Computed values

Compound  Space group  System  Theory  net magnetic moment μ [μB/atom]
CsVMo2O8  P-3m1, trigonal  at a pressure of 4 GPa  r²SCAN  0.17
RuFe2Pt  P4/mmm, tetragonal  uniaxially strained by -1.6% along [110]  PBEsol  0.00